First-principles data

- bare Ir(111), surface Ir atom (bonded to H and 9 Ir, and to C of the adsorbate; 0.2 Å above the adsorbate-free surface's top heavy atom) beside reacted CH2 (split into CH (on Ir) and H (on Ir)), coverage 0.98 per nm²: r2SCAN on r2SCAN+rVV10 geometries (remark: other products may be lower) Bader charge of Ir (ground state) 0.08 e, Bader charge of Ir (with the core hole, counting its charge) -0.11 e